Simulation summary

Mn2CrSn (F-43m) / r2SCAN meta-GGA / E_form: 0.3 eV atom⁻¹
chalcopyrite CdSnP2 / r2SCAN+SOC / E_form: -0.2 eV atom⁻¹ [lab value: formation enthalpy = -89.8 kJ/mol]